chain-C6 adsorbed on Al-terminated RuAl(100) (chain-C6: a chain of bare carbon atoms) was studied in RPBE//rev-vdW-DF2 (remark: the same calculation in rev-vdW-DF2 missed its lab check), where its formation energy (against CH4(g) and H2(g)) equals 12.58 eV. Within rev-vdW-DF2, Al(Me-amd)(CH3) adsorbed on Ru(10-15) (Me-amd: N,N'-dimethylacetamidinate) (remark: some starts fell apart, so it may be short-lived) is found to have a C-C bond length within the adsorbate of 1.50 Å. Within harmonic transition-state theory on r2SCAN+rVV10//rev-vdW-DF2, the reaction HCOOH* → COOH* + H* on Mo(110) precovered with 2.3 (Cp) per nm² (1.75 nm² cell) (remark: the same calculation in rev-vdW-DF2 missed its lab check on clean surfaces' barriers) is found to have a log10 of the forward rate constant in s⁻¹ (200 °C) of 10.8, a log10 of the forward rate constant in s⁻¹ (300 °C) of 11.2, a log10 of the forward rate constant in s⁻¹ (400 °C) of 11.5 and a log10 of the backward rate constant in s⁻¹ (300 °C, per site at unit coverages) of 4.5. Within r²SCAN, an H atom (of a hydroxyl; nearest O at 0.975 and 1.92 Å; its O has Ga at 1.92 Å (which has 4 O), Zn at 2.16 Å (5 O)) at interstitial H (charge +1; as a hydroxyl; nearest metals Ga at 2.3 Å, Zn at 2.4 Å, Zn at 2.6 Å, In at 2.8 Å and In at 2.8 Å) in non-crystalline InGaZnO₄ (remark: such values missed their lab check, which had only other elements; a learned potential made the glass; includes a lasting rearrangement of the glass) is found to have a quadrupole coupling C_Q of ²H of 0.266 MHz and a field-gradient asymmetry η of 0.01. Within PBE0-D3(BJ) on r2SCAN+rVV10 geometries, the reaction Zr-O + HCl → Zr-Cl + H-O of one molecule with one Zr-O bond in glassy ZrO₂ (one bond chosen as representative, 2.18 Å long, coordination 7 O at the attacked Zr and 3 Zr at the leaving O, angles to the bond at that O 102° and 103°) (remark: a learned potential made the glass; the molecule splits at another bond first; the attacked bond doesn't fully break) is found to have a calculated gap of the cell at Γ (in the product) of 5.94 eV. Within PBEsol ΔSCF on r2SCAN+rVV10 geometries, a Ga atom (bonded to 3 C, and to O of the surface) of intact adsorbed GaEt3 on hydroxylated monoclinic HfO₂ (-111) facet with 2.3 terminal OH and 2.3 μ-OH groups per nm² (adsorption density 0.76 nm⁻²) (remark: its lab check passed, but had no case like this; its calibration, in a metal, may not carry over) is found to have a core-level Ga 2p3/2 binding energy (from the vacuum level of the adsorbate-free surface, calibrated to one measured line) of 1120.84 eV. The band of the rock of CH3 bonded to N (mixed with the rock of CH3 bonded to C; rock of CH2 bonded to C and N; the lower in wavenumber of 2 such; 7 modes per cell) at the reacting site after the step Hf(NEtMe)4 → Hf(NEtMe)3* + NEtMe* on bare α-quartz SiO2(0001), closed by siloxane bridges (A_cell = 1.4 nm²) was studied in r2SCAN+rVV10 (remark: such values missed their lab check in r2SCAN+rVV10; the product may have lower forms), where its harmonic wavenumber of the band's lowest mode equals 1097 cm-1 and its harmonic wavenumber of the band's highest mode equals 1133 cm-1. SiF adlayer on the Co/Si-terminated CoSi(100) surface (lateral cell area: 1.17 nm²) was studied in rev-vdW-DF2 (remark: not checked against measurements), where its mean formation energy per adsorbate (11.9 per nm², against HF(g), SiH4(g) and H2(g)) equals -1.61 eV, its mean formation energy per adsorbate (12.8 per nm², against HF(g), SiH4(g) and H2(g)) equals -1.51 eV and its mean formation energy per adsorbate (15.4 per nm², against HF(g), SiH4(g) and H2(g)) equals -1.23 eV. the gas-phase reaction SiH3(NiPr2) → SiH4 + iPrN=CMe2 was studied in ωB97M-V//PBE0-D3(BJ) in PySCF (remark: not checked against measurements), where its activation enthalpy at 298 K (one step) equals 291.5 kJ/mol. Within r2SCAN+rVV10, the reaction Si-O + NH3 → Si-NH2 + H-O of one molecule with one Si-O bond in P-doped silica glass (PSG, atomic P/Si = 1/8, Si₃₂P₄O₇₄ supercell) (final state, one representative site with initial d(Si–O) = 1.6 Å and ∠Si–O–Si = 161°, attacked Si neighbors 4 O, leaving O neighbors 2 Si) (remark: the glass is a bond-switching model; other bonds change too; the attacked bond doesn't fully break) is found to have a distance from the attacked Si to the leaving O of 1.86 Å, a distance from the attacked Si to the molecule's N of 1.88 Å, a distance from the molecule's N to the transferred H of 3.20 Å and a distance from the leaving O to the transferred H of 0.98 Å. Within HSE06 on r2SCAN geometries, an O atom (bonded to 1 In and 2 Ga at 1.84 to 2.17 Å) in amorphous In-Ga mixed oxide with a molar In-to-Ga ratio of 1:1 (no defects, quench #3) (remark: such values missed their lab check; a learned potential made the glass) is found to have a quadrupole coupling C_Q of ¹⁷O of 4.50 MHz. Within r²SCAN, ZrO₂ with the monoclinic P21/c structure, Lu acceptors on 12.5% of the cation sublattice, O-site vacancies (3.12%) providing charge compensation (stress-free, Zr₂₈Lu₄O₆₂ SQS supercell, one configuration) is found to have a mean static permittivity (at fixed strain) of 19.1, a lowest principal static permittivity (at fixed strain) of 16.3, a middle principal static permittivity (at fixed strain) of 20.3 and a highest principal static permittivity (at fixed strain) of 20.8. Within ωB97M(2)//PBE0-D3(BJ), the gas-phase reaction Sn(CF3)Cl3 → Sn(CF3)Cl2 + Cl is found to have a bond dissociation enthalpy at 298 K of 359.0 kJ/mol. the reaction SiH2Cl2(g) → 1/2 Si(s) + 1/2 SiCl4(g) + H2(g) was studied in RPBE//rev-vdW-DF2 (remark: not checked against measurements), where its electronic reaction energy equals 0.05 eV, its reaction free energy with each gas at 1 bar (200 °C) equals -0.13 eV, its reaction free energy with each gas at 1 bar (300 °C) equals -0.16 eV and its reaction free energy with each gas at 1 bar (400 °C) equals -0.19 eV. H2 adsorbed on a full inhibitor layer of chlorotrimethylsilane (bound by SiMe3Cl + H* → SiC3H9* + HCl; 2.7 per nm²) on a-Al₂O₃ slab with 7.2 surface OH per nm² (cell footprint 1.11 nm², gas pressure set to 10 Pa) was studied in transition-state theory on HSE06-D3(BJ)//r2SCAN+rVV10 (remark: r2SCAN+rVV10 missed its lab check on layers' densities and losses; one patch of a glass that a learned potential made; the slab has a lower form), where its log10 of the equilibrium fractional coverage by the intact molecule, ignoring reactions (250 °C) equals -8.9. the gas-phase dissociation InH(NMe2) → InH + NMe2 was studied in PBE0-D3(BJ)//ωB97X-D3(BJ) (remark: not checked against measurements), where its bond dissociation energy at 0 K equals 1.05 eV.